| Formula | Symmetry | Case | Functional | Remark | a_iso(⁹¹Zr) [MHz] |
|---|---|---|---|---|---|
| baddeleyite (ZrO2) | - | Ta_Zr-Mg_Zr complex, charge 0, spin 1/2, about C1 symmetry, nucleus: Zr with 7 O at 2.03 to 2.27 Å, 2.2 Å from the atom with the most spin | PBEsol on HSE06 geometries | this charge is never the stable one; the isotropic part is numerically unsure by about 3 MHz; the isotropic part lacks core polarization | 8.61 |
| ordered Hf0.5Zr0.5O2 | Pc | C_O-C_O complex, polar orthorhombic phase, Hf and Zr in alternate (001) planes, charge +1, spin 1/2, on the O site with 2 Hf and 2 Zr at a mean 2.19 Å and the O site with 2 Hf and 2 Zr at a mean 2.19 Å, about C1 symmetry, nucleus: Zr with 6 O at 1.97 to 2.43 Å and 2 C at 2.28 to 2.32 Å, 2.28 Å from the atom with the most spin | r²SCAN on HSE06 geometries | hardly checked against measurements for such a metal; this charge is never the stable one; much of the isotropic part may be the PAW potential's error; the isotropic part is numerically unsure by about 3 MHz; the orbital term is left out, and may be large; the isotropic part lacks core polarization; in a test radical the isotropic part was over 25% off the all-electron value | 22.3 |